Computed values

Within DFT-PBEsol, neutral interstitial H in ordered InAs₀.₄Sb₀.₆ (Cm) (30-atom simulation cell, with respect to the elemental phases) (remark: doubtful) is found to have a formation energy E_f of 1.1 eV.
Within MACE-MPA-0 (machine-learned potential), ScMnFe₄ (F4̄3m) is found to have a heat of formation of -0.1 eV per atom.
Neutral interstitial H in MoRuIrO₆ (P3m1) (cell size N_atoms = 36) was studied in PBEsol+DMFT, where its max. long-lived d moment (PM state) equals 1.835 μ_B and its largest instantaneous d-electron local moment equals 2.174 μ_B.
Within r2SCAN+SOC, a (112̄0)-oriented surface of La₂IrAg (R3̄m) (film thickness 12.6 Å) is found to have a WF of 3.1 eV.
Within DFT-r2SCAN, a substitutional Au impurity at the Si site in beta-Si₃N₄ (sublattice concentration 1/18) (remark: doubtful: two programs disagree under PBEsol) is found to have a cell spin magnetic moment of 1 μ_B and a highest spin magnetic moment among all atomic sites of 0.243 μ_B.
A substitutional Ca impurity at the Nb site in Cr3Si-type Nb₃Pt (sublattice concentration 1/24) was studied in DFT-HSE06, where its substitutional energy equals 1.9 eV.
A (010)-oriented surface of ordered Mg₀.₅Zn₀.₅Se (Pmc2₁) (film thickness 21.3 Å) was studied in MS0, where its E_vac − E_CBM equals 3.5 eV.
Within DFT-r2SCAN, a substitutional Zn impurity at the In site in Au₅InGe (P4/mmm) (sublattice concentration 1/4) is found to have a cell length a of 4.359 Å, a lattice constant c of 6.842 Å, a mean dopant-site bond length (CN = 12) of 2.902 Å and a relative change in mean atomic volume of -1.232 %.
The (001) surface of Mg2La2Sb2N (I4/mmm) (8.0 Å film) was studied in r2SCAN+SOC, where its DOS within ~0.2 eV of E_F equals 0.323 states/eV per atom.
A (010)-oriented surface of ZnSnPSb (Cc) (film thickness 8.4 Å) was studied in DFT-HSE06, where its avg. NN distance r_NN equals 2.483 Å, its slab thickness d between the centres of the outermost atoms equals 6.936 Å and its shortest nearest-neighbor distance equals 2.348 Å.
Within DFT-PBEsol, a neutral vacancy on the Bi sublattice (next to 2 S and 4 Te) in a sheet of ordered BiSbS₀.₅Te₂.₅ (cell size N_atoms = 20) (remark: doubtful: the cell, or its vacuum, may be too small for this result) is found to have a WF of 5.1 eV.
Within SG4, a (010)-oriented surface of ordered Mg₀.₂₅Zn₀.₇₅S (Cm) (film thickness 7.7 Å) is found to have an E_vac − E_CBM of 3.3 eV.
Within DFT (LDA), a neutral vacancy on the Mg sublattice in MgAg₂SiS₄ (I4̄2m) (32-atom simulation cell, with respect to the elemental phases) (remark: doubtful: it includes the strain energy of another functional's geometry) is found to have a formation energy E_f of 4.1 eV.
A (112̄0)-oriented surface of CaPtAl₂ (R3m) (film thickness 8.6 Å) was studied in r2SCAN+SOC, where its theoretical band gap equals 0.0 eV.
Within r2SCAN+rVV10, a (112̄0)-oriented surface of Ga₂Al₂BAs₅ (R3m) (film thickness 3.9 Å) is found to have an E_vac − E_CBM of 3.8 eV.
Within DFT-PBEsol, Fe₆Co₃PtNi₂ (Imm2) is found to have a DOS within ~0.4 eV of E_F of 1.174 states/eV per atom, a near-E_F spin polarization of -24.08 % and a highest spin magnetic moment among all atomic sites of 2.604 μ_B.
La4Y4BiSb3 (I4mm) was studied in DFT-PBEsol, where its cell volume per atom equals 30 Å³ per atom.
V4MoCr3 (Pmmm) was studied in DFT-HSE06, where its DOS within ~0.4 eV of E_F equals 0.698 states/eV per atom.
A slab cut parallel to the (001) plane of VCuAl (~8 Å thick) was studied in DFT-HSE06, where its theoretical band gap equals 0.0 eV.
Within TASK, a neutral vacancy on the Sc sublattice in SrSc₂O₄ (Cmcm) (cell size N_atoms = 42) is found to have a cell spin magnetic moment of 3 μ_B and a highest spin magnetic moment among all atomic sites of 0.749 μ_B.
Within r2SCAN+rVV10, Ti₅Fe₄Ga (P4/mmm) is found to have a DOS within ~0.2 eV of E_F of 0.447 states/eV per atom.
Within N12, Ir3Ni (Fmmm) is found to have a theoretical band gap of 0.0 eV.
Within DFT-HSE06, a slab cut parallel to the (110) plane of SrLaAgIn (~8 Å thick, outermost In replaced by Al) is found to have a DOS within ~0.2 eV of E_F of 0.615 states/eV per atom.
Rb2CaZn2Se4 (C2/m) was studied in DFT-r2SCAN, where its heat of formation equals -1.4 eV per atom.
A neutral vacancy on the Sr sublattice in a sheet of SrO₄Cl₂ (cell size N_atoms = 28) was studied in DFT (LDA), where its cell spin magnetic moment equals 2 μ_B and its highest spin magnetic moment among all atomic sites equals 0.057 μ_B.
Within r2SCAN+SOC, Sr₂AuZn₄Sn₃ (P4̄m2) is found to have a DOS within ~0.4 eV of E_F of 0.318 states/eV per atom.
Within r2SCAN+rVV10, V2Cr2GaSe8 (Imm2) (remark: doubtful: the cell's symmetry or starting geometry may have kept it from a lower structure) is found to have a DOS within ~0.4 eV of E_F of 0.270 states/eV per atom and a near-E_F spin polarization of 96.30 %.
K₂NaMnCl₆ (I4/m) was studied in DFT-PBEsol, where its highest spin magnetic moment among all atomic sites equals 3.548 μ_B.
MnFePt4Ga2 (P4/mmm) was studied in DFT-r2SCAN, where its near-E_F spin polarization equals -44.06 % and its highest spin magnetic moment among all atomic sites equals 4.038 μ_B.
Within DFT-r2SCAN, a (010)-oriented surface of La₂ScTiO₆ (P2₁/c) (film thickness 11.3 Å) is found to have an E_vac − E_CBM of 2.3 eV.
Within DFT-HSE06, a (100)-oriented surface of Sr₂Sc₂Bi₂S (I4/mmm) (film thickness 7.3 Å) (remark: doubtful: it includes the strain energy of another functional's geometry) is found to have a specific surface energy of 0.6 J/m2.
Within DFT-r2SCAN, ordered BaAl₁.₅Ga₀.₅Se₄ (Pm) is found to have a B_0 of 30 GPa.